First-principles data

Within r2SCAN+rVV10, a C atom (in CO; bonded to O, and to 3 Ir of the surface) of the adsorbed product of the step CoCp(CO)2 → Co(C5H5)(CO)* + CO* on pristine iridium (111) substrate (adsorption density 0.98 nm⁻²) (remark: the product may have lower forms) is found to have a bond length d(C-O) of 1.19 Å, a shortest C–Ir bond length to the surface of 2.09 Å, a longest C–Ir(surf) bond length of 2.12 Å and a vertical distance above the highest heavy atom of the adsorbate-free surface of 1.5 Å.

The C_Si-Ga_Si complex in low quartz (silica) (defect charge -1, C1 point symmetry) was studied in HSE06 at r2SCAN's lattice, where its smallest bond length r(C–O) at the defect centre equals 1.327 Å.

Within r2SCAN+rVV10, a C atom (bonded to O and Ru, and to 3 Mo of the surface) of intact adsorbed RuCpEt(CO)2 on Mo(110) with one threefold-site O atom per two top-layer Mo atoms (2×1 periodicity) (adsorption density 0.89 nm⁻²) is found to have a bond length d(C-O) of 1.29 Å, a bond length d(C-Ru) of 1.89 Å, a shortest C–Mo bond length to the surface of 2.30 Å, a longest C–Mo(surf) bond length of 2.52 Å and a vertical distance above the highest heavy atom of the adsorbate-free surface of 0.6 Å.

A C atom (in C6H5CoO; bonded to O and Co, and to 3 W of the surface) of the adsorbed product of the step CoCp(CO)2 → Co(C5H5)(CO)* + CO* on pristine tungsten (110) substrate (adsorption density 0.88 nm⁻²) was studied in r2SCAN+rVV10 (remark: the product may have lower forms), where its bond length d(C-O) equals 1.32 Å, its bond length d(C-Co) equals 1.92 Å, its shortest C–W bond length to the surface equals 2.09 Å, its longest C–W(surf) bond length equals 2.27 Å and its vertical distance above the highest heavy atom of the adsorbate-free surface equals 1.5 Å.

Within r2SCAN+rVV10, a C atom (in CO; bonded to O, and to Ru of the surface; one of 2 alike) of reacted dicobalt hexacarbonyl tert-butylacetylene (split into C10H9Co2O4 (on Al and Ru), 2 × CO (on Ru) and H (on Ru)) on bare RuAl(110) (coverage 1.00 per nm²) (remark: other products may be lower) is found to have a bond length d(C-O) of 1.16 Å, a distance from adsorbate C to the bonded surface Ru atom of 1.87 Å and a vertical distance above the highest heavy atom of the adsorbate-free surface of 1.9 Å.

Within r2SCAN+rVV10, a C atom (in C10H14IrO4; bonded to O and 2 C; one of 4 alike) of the adsorbed product of the step N-H* + Ir(acac)3 → N-Ir(acac)2* + Hacac on β-Si₃N₄ (0001) with surface densities of 6.0 nm⁻² for NH₂ and 6.0 nm⁻² for NH (adsorption density 0.67 nm⁻²) (remark: the product may have lower forms) is found to have a bond length d(C-O) of 1.27 Å, a minimum bond distance r_min(C–C) of 1.40 Å, a longest C–C bond of 1.50 Å and a vertical distance above the highest heavy atom of the adsorbate-free surface of 3.7 Å.

Within r2SCAN+rVV10, a C atom (in C5MoO5; bonded to O and Mo, and to Co of the surface) of reacted Mo(CO)6 (split into C5MoO5 (on Co) and CO (on Co)) on pristine cobalt (0001) substrate (adsorption density 1.19 nm⁻²) (remark: other products may be lower) is found to have a bond length d(C-O) of 1.20 Å, a bond length d(C-Mo) of 1.95 Å, a distance from adsorbate C to the bonded surface Co atom of 2.30 Å and a vertical distance above the highest heavy atom of the adsorbate-free surface of 2.0 Å.

Within r2SCAN+rVV10, a C atom (in C5O5W; bonded to O and W, and to Rh of the surface; one of 2 alike) of the adsorbed product of the step W(CO)5* → W(CO)4* + CO* (earlier: W(CO)6 dissociates at its bond to CO) on pristine rhodium (111) substrate (adsorption density 1.01 nm⁻²) (remark: the product may have lower forms) is found to have a bond length d(C-O) of 1.17 Å, a bond length d(C-W) of 2.19 Å, a distance from adsorbate C to the bonded surface Rh atom of 2.01 Å and a vertical distance above the highest heavy atom of the adsorbate-free surface of 2.2 Å.

A C atom (in CO; bonded to O, and to 3 Ru of the surface; one of 2 alike) of reacted Cr(CO)6 (split into C4CrO4 (on Ru) and 2 × CO (on Ru)) on pristine ruthenium (0001) substrate (adsorption density 0.99 nm⁻²) was studied in r2SCAN+rVV10 (remark: other products may be lower), where its bond length d(C-O) equals 1.19 Å, its shortest C–Ru bond length to the surface equals 2.05 Å, its longest C–Ru(surf) bond length equals 2.19 Å and its vertical distance above the highest heavy atom of the adsorbate-free surface equals 1.4 Å.

A C atom (in C5CrO5; bonded to O and Cr; one of 4 alike) of reacted Cr(CO)6 (split into C5CrO5 (on Ni and Si) and CO (on Ni)) on pristine (010) facet of Pnma NiSi (smallest lattice constant b) (adsorption density 0.89 nm⁻²) was studied in r2SCAN+rVV10 (remark: the thin slab distorts; the surface is metastable, as it has a lower form; other products may be lower), where its bond length d(C-O) equals 1.15 Å, its bond length d(C-Cr) equals 1.87 Å and its vertical distance above the highest heavy atom of the adsorbate-free surface equals 2.7 Å.

A C atom (in C2H3O; bonded to O and C, and to O of the surface) of reacted acetic acid (split into C2H3O (on Hf and O) and OH (on Hf)) on pristine monoclinic HfO₂(001) (adsorption density 0.95 nm⁻²) was studied in r2SCAN+rVV10 (remark: the surface is metastable, as it has a lower form; other products may be lower), where its bond length d(C-O) equals 1.24 Å, its C-C bond distance equals 1.49 Å, its distance from adsorbate C to the bonded surface O atom equals 1.28 Å and its vertical distance above the highest heavy atom of the adsorbate-free surface equals 1.0 Å.